Ba2SrI6 (P-62m) by r2SCAN+rVV10 → E_f -2.05 eV/atom
TaHf2TlO8 (No. 1) by DFT-r2SCAN → E_f -2.92 eV/atom